{"compound": "MgSnO₂", "space_group": "I4mm", "system": "biaxial ε∥ = -0.5%, (100) plane", "method": "B3LYP", "theoretical smallest direct gap [eV]": 3.559}
{"compound": "Y₃RhZn₂", "space_group": "P4/mmm", "method": "r2SCAN", "formation energy [eV per atom]": -0.57}
{"compound": "Mo₂WAl", "space_group": "P4/mmm", "system": "using the Ti₂WAl cell parameters", "method": "PBEsol", "density of states within about 0.2 eV of the Fermi level [states/eV per atom]": 1.252, "mean Fermi velocity [10⁵ m/s]": 2.628}
{"compound": "FrCsAgAlCl₆", "space_group": "F-43m", "method": "r2SCAN", "formation energy [eV per atom]": -1.80}
{"compound": "CaN₆", "space_group": "Fddd", "method": "SG4", "volume [Å³ per atom]": 13.1}
{"compound": "Sn₅S₂Se₃", "space_group": "I4/mmm", "method": "PBEsol", "formation energy [eV per atom]": -0.45}
{"compound": "HfPt2SSe5", "space_group": "P3m1", "method": "vdW-DF3-opt1", "density of states within about 0.2 eV of the Fermi level [states/eV per atom]": 0.105}
{"compound": "Ca₂SSe", "space_group": "P-4m2", "method": "G0W0+BSE", "binding energy of the lowest direct exciton [eV]": 0.467, "refractive index at 589 nm with excitons": 2.119}
{"compound": "SrCaO₄", "space_group": "C2", "method": "r2SCAN+D3(BJ)-ATM", "mean electron effective mass [electron masses]": 1.15}
{"compound": "SrTlClBr₂", "space_group": "P2₁/m", "method": "r2SCAN", "mean electron effective mass [electron masses]": 0.76}
{"compound": "MgSe₂", "space_group": "C2/m", "method": "optPBE-vdW", "remark": "doubtful: it relaxed to a cell whose proportions differ from the given one's by over 8%", "volume [Å³ per atom]": 25.5}
{"compound": "ZrPtSSe₃", "space_group": "P3m1", "system": "biaxial ε∥ = +2.25%, (0001) plane", "method": "HSE06+D3(BJ)", "volume [Å³ per atom]": 21.9}
{"compound": "Ge₂STe", "space_group": "Cm", "system": "+1% equibiaxial strain in (001), other strain components zero", "method": "r2SCAN0", "theoretical smallest direct gap [eV]": 1.505}
{"compound": "PtAuAg₂", "space_group": "P4mm", "method": "MACE-MPA-0 (machine-learned potential)", "lowest optical phonon at the zone centre (negative if imaginary) [cm⁻¹]": 65.47}
{"compound": "Mg₄Cu₂In", "space_group": "R-3m", "method": "PBEsol", "elastic constant C33 [GPa]": 69.88, "elastic constant C44 [GPa]": 19.76, "Poisson's ratio (Hill average)": 0.382, "longitudinal speed of sound in a polycrystal [km/s]": 3.990, "transverse speed of sound in a polycrystal [km/s]": 1.745, "elastic Debye temperature [K]": 222.1}
{"compound": "Ga3AlP2As2", "space_group": "Fmm2", "system": "+5.4% shear strain between [010] and [001]", "method": "TM", "theoretical band gap [eV]": 0.87}
{"compound": "SrPt₂ZnAl", "space_group": "I-4m2", "method": "MS0", "density of states within about 0.2 eV of the Fermi level [states/eV per atom]": 0.407}
{"compound": "YGaAl₂N₄", "space_group": "Cm", "system": "using the ScGaAl₂N₄ cell parameters", "method": "TASK", "theoretical band gap [eV]": 3.76}
{"compound": "Nb₆TaZn", "space_group": "I4/mmm", "method": "HSE06", "volume [Å³ per atom]": 17.6}
{"compound": "Na₂MoO₂Se₂", "space_group": "C2/c", "method": "r2SCAN", "static dielectric constant": 7.8}
{"compound": "bcc metallic lithium", "method": "PBEsol", "lattice constant a [Å]": 3.435, "density [g/cm³]": 0.569, "mean distance to the nearest neighbour [Å]": 2.975, "mean distance from Li to its 8 nearest neighbours [Å]": 2.975, "lab value": "a = 3.52 Å (bcc), density 0.54 g/cm³ (295 K)"}
{"compound": "PbZn2Te3", "space_group": "Imm2", "method": "LDA", "theoretical band gap [eV]": 0.70}
{"compound": "AgCa₂Br₅", "space_group": "C2/c", "method": "r2SCAN", "density [g/cm³]": 4.369, "mean distance to the nearest neighbour [Å]": 2.866, "lattice constant a [Å]": 16.48, "lattice constant b [Å]": 7.082, "lattice constant c [Å]": 7.674, "β of the conventional cell [°]": 93.99}
{"compound": "In₅PSb₄", "space_group": "I-4", "method": "HSE06", "theoretical band gap [eV]": 0.44}
{"compound": "PtRh2Zn", "space_group": "Cmmm", "method": "PBEsol", "bulk modulus [GPa]": 246}
{"compound": "Li2GeSe3", "space_group": "Imm2", "method": "TASK", "mean electron effective mass [electron masses]": 0.40}
{"compound": "HfRuI₆", "space_group": "P-31m", "system": "biaxial ε∥ = -0.75%, (0001) plane", "method": "rVV10", "volume [Å³ per atom]": 35.3}
{"compound": "LiTaOsGe", "space_group": "F-43m", "method": "PBEsol", "formation energy [eV per atom]": -0.35}
{"compound": "SiGe9", "space_group": "I-4m2", "method": "r2SCAN", "lowest optical phonon at the zone centre (negative if imaginary) [cm⁻¹]": 66.59}
{"compound": "InGaN₂", "space_group": "R-3m", "system": "biaxial ε∥ = -0.8%, (10-10) plane", "method": "GFN1-xTB (tight binding)", "volume [Å³ per atom]": 12.5}
{"compound": "Ge₃Si₇", "space_group": "Imm2", "method": "LDA", "formation energy [eV per atom]": 0.01}
{"compound": "Ba2MoO4", "space_group": "I4/mmm", "method": "r2SCAN", "lowest optical phonon at the zone centre (negative if imaginary) [cm⁻¹]": 93.87}